Relaxed structures from a DFT study of these cases:
- a Si vacancy with added H near the interface of HfO2 on Si(001)
- a Si vacancy near the interface of HfO2 on Si(001)

They can include metastable forms and reference structures, such as a clean host or a free molecule. Learned potentials proposed many of the starting structures, and made any amorphous part.

A periodic cell (H5Hf39O90Si103, charge -2, net moment 1 μB), relaxed in r2SCAN:
237
Lattice="10.8885 0 0 0 10.8885 0 -0.3885 -0.5417 31.6355" pbc="T T T"
O 1.371 9.359 0.144
O 1.218 4.156 0.264
Si 7.664 8.388 0.375
Si 0.186 10.473 0.39
Si 5.41 10.737 0.447
Si 2.423 3.07 0.538
Si -0.001 5.189 0.645
Si 7.481 3.179 0.736
Si 5.857 4.97 0.715
Si 2.43 8.228 0.682
Si 1.257 1.31 1.677
Si 9.359 9.471 1.693
Si 6.586 1.342 1.865
Si 9.335 4.026 1.932
Si 4.005 4.099 1.92
Si 6.724 6.794 1.888
Si 3.966 9.509 1.877
Si 1.172 6.75 1.956
Si 8.057 -0.022 3.124
Si 2.582 0.015 3.178
Si 10.757 2.602 3.154
Si 5.314 8.125 3.23
Si 10.664 8.149 3.204
Si 5.253 2.66 3.287
Si 2.617 5.443 3.267
Si 8.079 5.473 3.299
Si 1.227 4.016 4.539
Si 1.191 9.519 4.528
Si 6.701 9.513 4.535
Si 3.91 1.317 4.631
Si 9.394 1.3 4.558
Si 6.661 4.061 4.582
Si 3.944 6.803 4.628
Si 9.418 6.801 4.66
Si 5.326 -0.041 5.929
Si 10.74 -0.04 5.94
Si 8.043 2.688 5.922
Si 10.792 5.398 5.943
Si 2.553 8.168 5.936
Si 2.566 2.696 5.963
Si 5.298 5.407 5.96
Si 8.022 8.164 5.955
Si 1.209 1.328 7.301
Si 6.675 1.331 7.305
Si 9.413 4.043 7.29
Si 3.934 4.053 7.339
Si 1.241 6.767 7.33
Si 6.668 6.78 7.291
Si 3.946 9.506 7.29
Si 9.387 9.499 7.328
Si 2.592 -0.012 8.65
Si 8.044 5.418 8.629
Si 5.282 8.11 8.64
Si 8.028 -0.028 8.69
Si -0.105 2.705 8.671
Si 5.31 2.683 8.685
Si 2.588 5.414 8.726
Si 10.746 8.127 8.682
Si 9.425 1.351 10.014
Si 6.681 4.09 10.005
Si 9.391 6.743 10.038
Si 1.25 9.503 10.011
Si 6.63 9.458 10.003
Si 3.913 1.341 10.057
Si 1.253 4.019 10.106
Si 3.975 6.771 10.072
Si 8.077 2.748 11.33
Si 5.242 -0.096 11.354
Si -0.072 0.01 11.369
Si 5.317 5.38 11.434
Si 10.745 5.39 11.431
Si 2.59 8.148 11.398
Si 7.976 8.081 11.366
Si 2.688 2.741 11.533
Si 6.684 1.314 12.509
Si 9.415 9.465 12.581
Si 1.284 6.735 12.749
Si 1.263 1.346 12.829
Si 9.36 4.069 12.832
Si 6.657 6.727 12.816
Si 3.886 9.5 12.834
Si 4.181 3.995 12.966
H 5.87 2.068 13.494
Si 8.037 -0.005 13.801
Si 10.704 8.102 13.962
Si 2.707 5.396 14.121
Si 5.225 8.068 14.149
Si -0.105 2.735 14.183
Si 2.589 0.02 14.275
Si 7.911 5.307 14.26
Si 6.655 9.612 15.148
Si 9.187 1.375 15.289
Si 6.216 3.95 15.336
Si 9.441 6.735 15.384
Si 1.087 9.451 15.392
Si 1.349 4.094 15.544
Si 4.014 1.37 15.564
Si 3.898 6.751 15.685
Si 8.11 8.35 16.391
Si 10.287 -0.247 16.521
Si 7.459 2.35 16.612
Si 5.481 0.001 16.739
Si 0.331 5.884 16.696
Si 1.942 7.671 16.654
Si 2.948 2.925 16.915
Si 5.146 5.178 17.088
O 9.157 9.507 17.185
O 6.61 1.092 17.331
O 7.008 7.649 17.325
O 4.035 4.014 17.688
H 8.122 3.039 17.764
O 10.566 0.447 18.005
O 5.039 9.855 17.997
H 2.091 8.098 18.067
O -0.025 5.447 18.223
O 2.362 2.407 18.389
O 5.764 5.754 18.525
Hf 5.959 8.007 18.973
Hf 9.188 10.249 19.267
Hf 0.959 1.404 19.427
O 7.679 9.004 19.406
O 1.647 10.311 19.534
O 3.885 7.895 19.57
Hf 3.657 10.004 19.668
O 10.539 2.851 19.772
O 8.557 6.181 19.841
O 8.048 0.914 19.87
O 4.268 1.079 19.934
Hf 10.087 4.876 19.932
O 5.914 3.024 20.022
Hf 3.865 3.197 20.072
O 10.081 8.768 20.276
Hf 6.783 4.988 20.384
O 2.429 4.585 20.471
O 8.456 3.795 20.599
O 5.442 9.769 20.64
Hf 6.199 0.957 20.736
O 6.484 7.16 20.732
O 10.448 0.392 20.77
O 4.771 5.093 21.005
O 2.021 1.974 21.066
Hf 3.306 6.634 21.104
Hf 8.351 7.865 21.145
Hf 9.177 2.039 21.334
Hf 0.823 9.597 21.446
O 0.301 5.281 21.533
O 1.476 7.659 21.561
O 2.911 10.091 21.622
O 7.591 9.905 21.887
O 7.287 1.977 22.153
O 3.976 2.924 22.185
Hf 1.64 3.812 22.254
O 4.379 7.684 22.316
O 9.098 6.36 22.413
O -0.262 2.833 22.548
O 6.854 4.97 22.457
O 5.225 0.532 22.632
Hf 3.183 0.914 22.682
Hf 5.665 9.129 22.71
O 10.135 8.739 22.827
O 3.003 5.451 22.915
Hf 0.123 6.773 22.974
Hf 4.977 4.532 23.163
O 7.37 7.972 23.245
O 1.011 -0.265 23.269
O 9.167 0.786 23.407
O 2.008 2.257 23.669
Hf 8.586 9.762 23.694
O 0.834 5.053 24.046
Hf 7.784 6.018 23.987
Hf 0.173 1.486 24.062
Hf 6.767 1.506 24.052
O 1.608 7.738 24.331
O 5.958 3.258 24.351
O 6.622 10.375 24.423
O 3.28 -0.23 24.458
O 5.676 5.996 24.497
O 4.931 8.593 24.739
O 9.906 6.667 24.828
Hf 2.591 5.997 24.919
O 3.623 4.238 25.074
O 8.511 4.428 25.193
Hf 1.636 9.602 25.211
O 0.211 2.867 25.522
O 5.108 1.363 25.583
Hf 10.48 4.814 25.743
O 8.818 9.622 25.693
O 0.707 0.416 25.786
O 7.957 1.525 25.759
O 7.614 7.038 25.837
Hf 4.776 10.293 25.847
Hf 5.638 7.264 26.075
Hf 4.344 3.004 26.392
O 1.379 5.652 26.525
O 3.627 6.827 26.483
Hf 9.377 7.781 26.546
O 0.315 8.726 26.704
O 3.04 9.492 26.748
Hf 7.765 3.299 26.827
O 5.906 4.196 26.877
O 6.205 9.214 27.034
Hf 7.977 -0.116 27.29
Hf 0.449 1.834 27.339
O 2.472 2.701 27.336
O 9.742 3.388 27.344
O 9.869 6.002 27.499
O 4.471 0.341 27.923
O 9.795 0.498 27.852
O 7.085 1.724 28.02
Hf 2.283 6.651 28.089
O 6.071 6.749 28.109
O 8.869 8.9 28.205
O 1.412 0.222 28.534
O 7.798 4.349 28.725
O 3.637 5.295 28.687
Hf -0.095 9.722 28.661
Hf 3.099 9.924 28.737
O 4.702 2.965 28.752
Hf 5.822 4.899 28.864
Hf 10.049 4.628 29.006
O 1.626 8.451 28.959
O 0.494 2.973 29.085
O 6.926 -0.425 29.168
Hf 2.469 3.618 29.153
O 1.161 5.361 29.17
Hf 6.372 8.496 29.166
Hf 5.608 1.177 29.267
O 4.397 8.516 29.283
O 7.5 7.37 30.478
O 10.22 10.219 30.508
O 4.495 0.041 30.695
O 2.77 2.421 30.726
O 5.377 4.86 30.791
H 7.301 2.292 30.894
O 9.77 5.104 30.914
H 2.689 7.007 31.159
O 6.128 9.04 31.587

A periodic cell (H5Hf39O90Si103, charge +1), relaxed in r2SCAN:
237
Lattice="10.8885 0 0 0 10.8885 0 -0.3885 -0.5417 31.6355" pbc="T T T"
O 1.326 9.331 0.149
O 1.216 4.132 0.238
Si 7.631 8.348 0.373
Si 0.166 10.468 0.421
Si 5.343 10.678 0.432
Si 2.42 3.046 0.532
Si 7.449 3.155 0.719
Si 5.831 4.949 0.726
Si 0.002 5.16 0.664
Si 2.388 8.199 0.683
Si 1.254 1.29 1.688
Si 9.325 9.447 1.683
Si 6.542 1.307 1.824
Si 9.319 3.988 1.918
Si 3.985 4.07 1.927
Si 6.707 6.763 1.897
Si 3.929 9.464 1.887
Si 1.156 6.718 1.974
Si 8.017 -0.049 3.102
Si 2.564 -0.013 3.188
Si 10.741 2.573 3.151
Si 5.295 8.092 3.233
Si 10.635 8.121 3.198
Si 5.232 2.621 3.282
Si 2.604 5.409 3.274
Si 8.07 5.436 3.293
Si 9.367 1.266 4.539
Si 1.214 3.982 4.535
Si 1.168 9.485 4.524
Si 6.681 9.486 4.528
Si 3.896 1.279 4.64
Si 6.649 4.025 4.575
Si 3.932 6.764 4.628
Si 9.403 6.768 4.657
Si 5.312 -0.083 5.933
Si 10.709 -0.075 5.927
Si 8.031 2.655 5.914
Si 10.788 5.366 5.932
Si 2.536 8.125 5.922
Si 8.008 8.139 5.944
Si 2.544 2.66 5.965
Si 5.291 5.376 5.959
Si 1.174 1.288 7.293
Si 6.669 1.293 7.296
Si 3.925 4.017 7.328
Si 9.412 4.015 7.274
Si 1.231 6.733 7.323
Si 6.66 6.763 7.286
Si 3.929 9.447 7.28
Si 9.372 9.464 7.328
Si 2.558 -0.078 8.613
Si 8.064 5.413 8.597
Si 8.015 -0.063 8.693
Si 5.305 2.646 8.667
Si 10.746 2.662 8.675
Si 2.582 5.377 8.716
Si 5.275 8.081 8.659
Si 10.74 8.092 8.678
Si 6.722 4.062 9.938
Si 3.895 1.257 9.988
Si 9.39 1.31 10.042
Si 9.393 6.722 10.044
Si 1.24 9.455 10.015
Si 6.615 9.452 10.026
Si 1.232 3.985 10.08
Si 3.967 6.719 10.079
Si 5.241 -0.063 11.387
Si -0.083 -0.029 11.374
Si 2.652 2.628 11.443
Si 8.014 2.716 11.354
Si -0.14 5.347 11.425
Si 5.373 5.312 11.39
Si 2.602 8.115 11.404
Si 7.966 8.071 11.368
Si 6.33 1.638 12.59
Si 9.316 9.539 12.589
Si 1.333 6.654 12.724
Si 1.266 1.293 12.842
Si 4.32 3.704 12.769
Si 9.366 4.018 12.823
Si 6.668 6.679 12.803
Si 3.906 9.475 12.843
Si 7.875 0.212 13.786
Si 10.68 8.074 13.9
Si 2.88 5.217 14.09
Si 5.246 8.027 14.134
Si -0.076 2.696 14.183
Si 7.952 5.286 14.242
Si 2.546 -0.081 14.311
Si 6.723 9.576 15.071
Si 9.264 1.328 15.33
Si 9.48 6.694 15.352
Si 1.078 9.317 15.377
Si 6.395 3.966 15.468
Si 1.399 4.064 15.512
Si 3.976 6.66 15.667
Si 3.456 0.778 16.407
Si 8.15 8.295 16.355
Si 7.596 2.354 16.647
Si 1.982 7.558 16.625
Si 10.356 10.539 16.553
Si 5.635 -0.088 16.704
Si 0.341 5.819 16.677
Si 2.926 3.03 17.03
Si 5.258 5.156 17.116
O 9.166 9.448 17.212
O 6.668 1.082 17.26
O 7.057 7.572 17.281
O 4.117 4.017 17.726
O 2.732 0.077 17.768
H 8.218 2.825 17.948
H 2.117 8.025 18.032
O 5.27 9.756 17.965
O -0.194 0.245 18.086
O -0.07 5.374 18.194
O 2.27 2.68 18.52
O 5.795 5.742 18.588
Hf 5.966 7.892 18.909
H 7.923 1.695 19.027
Hf 9.15 10.161 19.253
O 7.618 8.974 19.405
Hf 3.728 10.069 19.367
Hf 1.078 1.336 19.453
O 3.894 7.95 19.522
O 7.969 1.004 19.731
O 10.593 2.756 19.802
Hf 10.092 4.816 19.928
O 8.539 6.128 19.93
O 4.202 1.154 19.999
O 5.899 3.035 20.104
Hf 3.831 3.3 20.125
O 9.998 8.714 20.317
O 1.956 10.386 20.301
O 2.419 4.719 20.523
Hf 6.796 4.958 20.459
O 8.478 3.716 20.609
O 10.352 0.339 20.706
O 5.303 9.897 20.684
O 6.415 7.163 20.756
Hf 6.086 0.988 20.85
O 2.003 2.092 21.125
O 4.769 5.164 21.054
Hf 3.295 6.734 21.112
Hf 8.232 7.849 21.195
Hf 9.263 2.023 21.435
Hf 0.572 9.55 21.542
O 0.247 5.31 21.553
O 1.448 7.722 21.598
O 7.592 9.974 21.833
O 7.338 1.915 22.224
O 3.939 3.021 22.23
Hf 1.648 3.935 22.303
O 4.221 7.945 22.311
O 6.876 4.978 22.504
O 9.088 6.453 22.483
O -0.235 2.881 22.589
O 5.126 0.604 22.671
Hf 3.082 1.064 22.735
Hf 5.639 9.218 22.765
O 3.01 5.577 22.947
O 1.223 -0.049 23.006
Hf 0.115 6.782 23.045
O 10.173 8.81 23.012
Hf 4.958 4.628 23.212
O 7.34 8.04 23.23
O 9.328 0.746 23.369
O 2.072 2.373 23.77
Hf 8.538 9.82 23.752
Hf 0.22 1.523 24.106
Hf 6.706 1.589 24.136
O 0.846 5.084 24.075
Hf 7.799 6.044 24.056
O 3.272 -0.229 24.435
O 5.892 3.327 24.393
O 1.605 7.784 24.356
O 6.617 10.438 24.392
O 5.694 6.081 24.503
O 4.947 8.656 24.77
O 9.922 6.679 24.881
Hf 2.597 6.065 24.992
O 3.634 4.329 25.099
O 8.519 4.461 25.237
Hf 1.675 9.572 25.341
O 0.226 2.89 25.549
O 5.075 1.4 25.62
O 0.709 0.402 25.737
O 7.955 1.571 25.742
O 8.803 9.656 25.724
Hf 10.501 4.846 25.809
O 7.63 7.107 25.84
Hf 4.736 10.335 25.911
Hf 5.657 7.327 26.121
Hf 4.365 3.08 26.42
O 3.642 6.909 26.512
O 1.393 5.724 26.579
Hf 9.391 7.81 26.602
O 0.324 8.748 26.743
O 3.036 9.545 26.811
Hf 7.798 3.324 26.896
O 5.952 4.236 26.901
O 6.198 9.256 27.051
O 2.5 2.739 27.347
Hf 7.987 -0.116 27.352
Hf 0.478 1.857 27.381
O 9.781 3.43 27.371
O 9.866 6.034 27.54
O 9.811 0.538 27.856
O 4.478 0.344 27.978
O 7.083 1.715 28.027
O 6.119 6.773 28.116
Hf 2.361 6.72 28.179
O 8.884 8.948 28.235
O 1.426 0.259 28.531
O 3.688 5.305 28.671
Hf -0.081 9.766 28.72
O 4.738 2.98 28.754
O 7.825 4.343 28.767
Hf 5.861 4.929 28.905
Hf 3.119 9.98 28.892
O 1.619 8.517 29.016
O 0.533 2.999 29.092
Hf 10.104 4.664 29.054
O 6.912 -0.425 29.213
Hf 2.512 3.643 29.179
O 1.211 5.4 29.203
O 4.311 8.406 29.191
Hf 6.316 8.499 29.221
Hf 5.626 1.2 29.311
O 7.46 7.335 30.466
O 10.224 10.274 30.538
O 4.389 -0.081 30.632
O 2.793 2.403 30.721
O 5.344 4.862 30.804
H 7.246 2.28 30.862
O 9.783 5.123 30.939
H 2.649 6.993 31.149
O 6.058 8.98 31.537

A periodic cell (H5Hf39O90Si103, charge +1), relaxed in r2SCAN:
237
Lattice="10.8885 0 0 0 10.8885 0 -0.3885 -0.5417 31.6355" pbc="T T T"
O 1.209 4.134 0.248
O 1.325 9.339 0.157
Si 7.638 8.357 0.391
Si 0.165 10.476 0.428
Si 5.349 10.685 0.436
Si 2.414 3.051 0.541
Si 7.449 3.162 0.729
Si 5.831 4.955 0.735
Si -0.005 5.165 0.663
Si 2.387 8.206 0.689
Si 1.25 1.299 1.696
Si 9.326 9.459 1.696
Si 6.539 1.317 1.832
Si 9.315 3.999 1.925
Si 3.981 4.081 1.93
Si 6.704 6.773 1.906
Si 3.927 9.476 1.889
Si 1.15 6.726 1.974
Si 8.015 -0.036 3.108
Si 2.563 -0.003 3.191
Si 10.737 2.584 3.156
Si 5.292 8.105 3.236
Si 10.634 8.131 3.203
Si 5.228 2.634 3.286
Si 2.599 5.421 3.274
Si 8.066 5.448 3.3
Si 9.362 1.281 4.543
Si 1.208 3.996 4.536
Si 1.165 9.498 4.527
Si 6.676 9.5 4.53
Si 3.89 1.293 4.642
Si 6.642 4.039 4.579
Si 3.926 6.779 4.627
Si 9.398 6.782 4.661
Si 5.308 -0.067 5.934
Si 10.704 -0.06 5.927
Si 8.025 2.67 5.916
Si 10.783 5.38 5.933
Si 2.532 8.14 5.923
Si 8.002 8.155 5.945
Si 2.537 2.675 5.965
Si 5.285 5.395 5.959
Si 1.166 1.304 7.293
Si 6.662 1.31 7.297
Si 3.915 4.037 7.324
Si 9.403 4.032 7.274
Si 1.223 6.75 7.321
Si 6.653 6.783 7.288
Si 3.923 9.464 7.279
Si 9.365 9.483 7.327
Si 2.551 -0.062 8.61
Si 8.058 5.433 8.597
Si 8.008 -0.045 8.693
Si 5.295 2.669 8.659
Si 10.735 2.678 8.673
Si 2.572 5.396 8.714
Si 5.269 8.103 8.66
Si 10.733 8.111 8.674
Si 6.71 4.084 9.932
Si 3.886 1.282 9.975
Si 9.379 1.33 10.043
Si 9.387 6.745 10.042
Si 1.23 9.473 10.011
Si 6.609 9.474 10.029
Si 1.216 4.006 10.073
Si 3.957 6.742 10.073
Si 7.998 2.74 11.348
Si -0.092 -0.014 11.37
Si 5.235 -0.024 11.376
Si 2.632 2.644 11.428
Si 5.364 5.339 11.382
Si 10.738 5.368 11.425
Si 2.59 8.134 11.401
Si 7.963 8.092 11.369
Si 6.331 1.659 12.6
Si 9.312 9.559 12.594
Si 4.294 3.726 12.738
Si 1.325 6.669 12.727
Si 1.249 1.315 12.836
Si 9.339 4.046 12.816
Si 6.661 6.702 12.8
Si 3.891 9.519 12.816
Si 7.886 0.24 13.797
Si 10.669 8.085 13.907
Si 2.887 5.227 14.087
Si 5.253 8.098 14.09
Si -0.116 2.711 14.161
Si 2.532 -0.061 14.303
Si 7.93 5.304 14.256
Si 6.733 9.607 15.074
Si 9.256 1.355 15.356
Si 9.46 6.72 15.371
Si 1.069 9.335 15.375
Si 6.407 3.94 15.505
Si 1.347 4.081 15.471
Si 4.001 6.737 15.598
Si 3.484 0.768 16.396
Si 8.133 8.324 16.387
Si 1.998 7.579 16.607
Si 10.354 10.557 16.565
Si 5.674 -0.057 16.72
Si 0.339 5.845 16.678
Si 7.645 2.377 16.757
Si 2.827 2.989 16.961
Si 5.416 5.373 17.024
O 9.148 9.488 17.211
O 6.69 1.102 17.307
O 7.026 7.59 17.297
O 3.936 4.288 17.608
O 2.752 0.089 17.753
O 5.28 9.761 17.94
H 8.294 2.899 17.993
H 2.158 8.034 18.015
O -0.157 0.258 18.082
H 3.332 4.907 18.064
O -0.02 5.394 18.202
O 2.319 2.694 18.504
O 5.763 5.787 18.594
Hf 5.985 7.951 18.985
Hf 9.153 10.239 19.28
O 7.678 8.948 19.426
Hf 3.754 10.07 19.363
Hf 1.108 1.337 19.466
O 3.895 7.925 19.533
O -0.242 2.775 19.793
O 8.038 0.896 19.881
Hf 10.107 4.816 19.931
O 8.553 6.126 19.921
O 4.284 1.116 19.955
O 5.93 3.042 20.083
Hf 3.898 3.218 20.281
O 2.004 10.375 20.311
O 10.006 8.748 20.36
O 2.472 4.679 20.516
Hf 6.819 4.951 20.484
O 8.506 3.731 20.63
O 5.377 9.819 20.603
O 10.458 0.357 20.702
Hf 6.201 0.924 20.79
O 6.438 7.151 20.801
O 2.091 2.073 21.13
O 4.801 5.132 21.108
Hf 3.318 6.722 21.144
Hf 8.268 7.849 21.21
Hf 9.224 1.984 21.366
O 0.278 5.306 21.544
Hf 0.601 9.539 21.541
O 1.472 7.702 21.609
O 7.566 9.912 21.9
O 7.315 1.91 22.226
O 4.042 2.941 22.303
Hf 1.626 3.91 22.299
O 4.224 7.949 22.324
O 6.911 4.951 22.527
O 9.119 6.431 22.482
O 5.137 0.485 22.638
O -0.216 2.842 22.553
Hf 3.108 1.01 22.795
Hf 5.67 9.198 22.78
O 1.245 -0.061 23.012
O 3.029 5.535 22.96
O 10.207 8.801 23.037
Hf 0.135 6.775 23.056
O 9.321 0.719 23.344
Hf 4.998 4.601 23.258
O 7.382 8.006 23.287
O 2.078 2.362 23.766
Hf 8.558 9.792 23.779
Hf 0.214 1.506 24.077
Hf 6.707 1.558 24.129
O 0.853 5.064 24.074
Hf 7.825 6.036 24.063
O 1.624 7.759 24.375
O 6.628 10.415 24.439
O 3.27 -0.262 24.468
O 5.965 3.322 24.453
O 5.71 6.069 24.513
O 4.962 8.629 24.785
O 9.934 6.666 24.891
Hf 2.612 6.034 24.998
O 3.661 4.3 25.113
O 8.541 4.446 25.239
Hf 1.674 9.543 25.369
O 0.225 2.863 25.537
O 5.047 1.38 25.58
O 0.699 0.376 25.725
O 7.968 1.546 25.731
O 8.818 9.625 25.749
Hf 10.511 4.818 25.81
O 7.641 7.06 25.88
Hf 4.757 10.31 25.919
Hf 5.669 7.303 26.14
Hf 4.373 3.048 26.438
O 3.653 6.876 26.524
O 1.404 5.691 26.581
Hf 9.395 7.778 26.625
O 0.336 8.716 26.77
O 3.053 9.51 26.826
Hf 7.793 3.308 26.867
O 5.947 4.227 26.918
O 6.213 9.233 27.069
O 2.5 2.717 27.347
Hf 7.995 -0.134 27.353
Hf 0.478 1.831 27.367
O 9.776 3.395 27.364
O 9.881 6.001 27.547
O 9.817 0.513 27.863
O 4.487 0.334 27.971
O 7.072 1.699 28.002
O 6.124 6.758 28.141
Hf 2.352 6.691 28.181
O 8.891 8.922 28.255
O 1.432 0.236 28.526
O 3.684 5.289 28.689
Hf -0.074 9.747 28.735
O 4.736 2.964 28.765
O 7.83 4.319 28.762
Hf 5.867 4.912 28.912
Hf 3.129 9.959 28.891
O 1.634 8.496 29.033
O 0.529 2.971 29.088
Hf 10.092 4.626 29.053
O 6.928 -0.429 29.221
Hf 2.505 3.624 29.179
O 1.205 5.372 29.206
O 4.341 8.414 29.223
Hf 6.34 8.491 29.232
Hf 5.634 1.187 29.307
O 7.479 7.338 30.49
O 10.223 10.279 30.545
O 4.4 -0.072 30.638
O 2.785 2.399 30.732
O 5.354 4.86 30.813
H 7.247 2.288 30.873
O 9.775 5.113 30.935
H 2.649 6.996 31.158
O 6.07 8.989 31.554

A periodic cell (H5Hf39O90Si103, charge -1), relaxed in r2SCAN:
237
Lattice="10.8885 0 0 0 10.8885 0 -0.3885 -0.5417 31.6355" pbc="T T T"
O 1.351 9.356 0.151
O 1.213 4.157 0.263
Si 7.647 8.382 0.375
Si 0.172 10.476 0.4
Si 5.372 10.715 0.432
Si 2.416 3.07 0.543
Si 7.462 3.179 0.73
Si 5.843 4.971 0.717
Si -0.008 5.188 0.65
Si 2.408 8.223 0.688
Si 1.247 1.312 1.68
Si 9.339 9.473 1.693
Si 6.553 1.339 1.844
Si 9.321 4.023 1.927
Si 3.994 4.099 1.926
Si 6.712 6.793 1.891
Si 3.945 9.502 1.883
Si 1.155 6.748 1.966
Si 8.031 -0.016 3.112
Si 2.569 0.018 3.182
Si 10.745 2.604 3.152
Si 5.303 8.126 3.231
Si 10.646 8.152 3.206
Si 5.24 2.659 3.292
Si 2.608 5.442 3.269
Si 8.071 5.473 3.297
Si 9.373 1.304 4.547
Si 1.218 4.016 4.536
Si 1.177 9.524 4.529
Si 6.686 9.52 4.532
Si 3.895 1.316 4.64
Si 6.654 4.065 4.585
Si 3.934 6.802 4.625
Si 9.404 6.804 4.663
Si 5.314 -0.043 5.936
Si 10.717 -0.033 5.932
Si 8.04 2.696 5.924
Si 10.791 5.403 5.937
Si 2.544 8.166 5.928
Si 2.546 2.697 5.969
Si 5.293 5.418 5.963
Si 8.01 8.177 5.951
Si 1.174 1.333 7.304
Si 6.669 1.338 7.299
Si 3.926 4.058 7.33
Si 9.42 4.056 7.29
Si 1.234 6.774 7.325
Si 6.659 6.805 7.296
Si 3.93 9.492 7.292
Si 9.375 9.508 7.329
Si 2.554 -0.032 8.625
Si 8.061 5.452 8.607
Si 8.02 -0.015 8.692
Si 5.305 2.692 8.673
Si 10.76 2.711 8.7
Si 2.585 5.421 8.718
Si 5.277 8.126 8.672
Si 10.74 8.136 8.678
Si 3.891 1.31 9.994
Si 6.713 4.112 9.956
Si 9.395 6.767 10.045
Si 1.228 9.499 10.026
Si 6.624 9.503 10.029
Si 9.385 1.361 10.05
Si 1.26 4.035 10.109
Si 3.966 6.759 10.087
Si -0.095 0.021 11.385
Si 5.237 -0.019 11.377
Si 7.987 2.744 11.365
Si 5.364 5.364 11.414
Si 10.746 5.398 11.432
Si 2.586 8.143 11.405
Si 7.977 8.123 11.371
Si 2.712 2.705 11.483
Si 6.27 1.699 12.607
Si 9.304 9.589 12.618
Si 1.282 1.346 12.817
Si 9.349 4.069 12.81
Si 1.312 6.703 12.755
Si 6.671 6.75 12.803
Si 3.889 9.514 12.816
Si 4.432 3.742 12.877
Si 7.791 0.24 13.773
Si 10.685 8.155 13.954
Si 2.859 5.241 14.099
Si 5.231 8.087 14.136
Si -0.086 2.748 14.152
Si 7.948 5.348 14.242
Si 2.611 0.02 14.276
Si 6.668 9.642 15.139
Si 9.203 1.385 15.245
Si 6.256 4.022 15.333
Si 9.468 6.754 15.384
Si 1.104 9.456 15.395
Si 4.091 1.396 15.527
Si 1.388 4.066 15.531
Si 3.941 6.714 15.649
Si 8.115 8.353 16.379
Si 10.289 -0.25 16.511
Si 7.588 2.517 16.534
Si 1.977 7.645 16.607
Si 5.455 -0.036 16.733
Si 0.362 5.869 16.674
Si 2.989 2.92 16.921
Si 5.18 5.188 17.105
O 9.152 9.513 17.182
O 6.973 7.692 17.295
O 6.68 1.18 17.366
O 4.063 4.016 17.681
H 8.19 3.068 17.787
O 10.562 0.448 17.991
H 2.176 8.05 18.021
O 5.073 9.899 18.043
O -0.003 5.43 18.2
H 7.129 1.056 18.266
O 2.405 2.358 18.378
O 5.782 5.765 18.545
Hf 5.965 7.978 18.994
Hf 9.211 10.201 19.263
Hf 0.972 1.396 19.419
O 7.696 8.962 19.41
O 3.889 7.881 19.573
O 1.635 10.297 19.551
O 7.933 0.866 19.697
Hf 3.646 9.977 19.708
O 10.549 2.838 19.755
O 8.572 6.165 19.849
Hf 10.103 4.869 19.915
O 4.285 1.046 19.979
O 5.925 3.003 20.029
Hf 3.888 3.171 20.11
O 10.097 8.735 20.282
Hf 6.792 4.962 20.405
O 2.436 4.56 20.473
O 8.47 3.772 20.577
O 10.392 0.381 20.739
O 6.494 7.132 20.742
O 5.438 9.723 20.667
Hf 6.185 0.875 20.812
O 4.776 5.067 21.018
O 2.006 1.946 21.072
Hf 3.306 6.608 21.116
Hf 8.356 7.843 21.157
Hf 9.194 2.035 21.328
O 0.301 5.273 21.526
Hf 0.821 9.576 21.465
O 1.484 7.649 21.57
O 2.915 10.063 21.64
O 7.588 9.939 21.881
O 7.314 1.932 22.149
O 3.971 2.9 22.201
Hf 1.635 3.804 22.259
O 4.384 7.651 22.327
O 9.103 6.348 22.425
O 10.601 2.819 22.538
O 6.866 4.949 22.465
O 5.213 0.501 22.675
Hf 3.161 0.892 22.715
Hf 5.659 9.099 22.747
O 10.14 8.732 22.829
O 2.997 5.431 22.918
Hf 0.127 6.759 22.987
Hf 4.983 4.52 23.181
O 7.378 7.971 23.229
O 1.022 -0.25 23.255
O 9.173 0.772 23.425
O 1.99 2.26 23.671
Hf 8.586 9.754 23.706
O 0.83 5.038 24.048
Hf 7.795 6.003 24.003
Hf 0.164 1.476 24.083
Hf 6.79 1.49 24.076
O 5.974 3.24 24.336
O 1.612 7.73 24.338
O 6.641 10.359 24.439
O 3.269 -0.224 24.489
O 5.689 5.991 24.499
O 4.926 8.595 24.747
O 9.912 6.659 24.836
Hf 2.593 5.985 24.932
O 3.641 4.23 25.081
O 8.514 4.422 25.207
Hf 1.638 9.583 25.252
O 0.214 2.86 25.534
O 5.128 1.357 25.604
O 8.837 9.619 25.698
O 0.698 0.403 25.789
O 7.973 1.519 25.772
Hf 10.486 4.807 25.76
O 7.62 7.049 25.827
Hf 4.767 10.292 25.876
Hf 5.644 7.26 26.085
Hf 4.347 2.993 26.415
O 1.385 5.652 26.534
O 3.633 6.824 26.48
Hf 9.384 7.776 26.559
O 0.325 8.711 26.72
Hf 7.774 3.29 26.85
O 3.038 9.489 26.774
O 5.914 4.184 26.88
O 6.203 9.203 27.04
Hf 7.985 -0.13 27.304
O 2.476 2.695 27.347
Hf 0.453 1.827 27.356
O 9.752 3.387 27.355
O 9.868 5.997 27.506
O 4.472 0.332 27.935
O 9.798 0.496 27.864
O 7.084 1.708 28.029
Hf 2.304 6.662 28.104
O 6.089 6.735 28.103
O 8.873 8.899 28.21
O 1.414 0.219 28.541
O 7.802 4.335 28.737
O 3.648 5.288 28.679
Hf -0.09 9.72 28.684
O 4.71 2.955 28.757
Hf 3.106 9.926 28.79
Hf 5.828 4.892 28.873
Hf 10.063 4.63 29.02
O 1.624 8.457 28.983
O 0.502 2.973 29.095
O 6.917 -0.441 29.179
Hf 2.475 3.619 29.163
O 1.173 5.367 29.174
O 4.372 8.458 29.25
Hf 6.355 8.48 29.175
Hf 5.613 1.168 29.279
O 7.488 7.359 30.479
O 10.211 10.23 30.517
O 4.437 -0.02 30.657
O 2.775 2.421 30.733
O 5.363 4.864 30.793
H 7.276 2.296 30.884
O 9.771 5.113 30.918
H 2.669 7.003 31.165
O 6.097 9.022 31.572
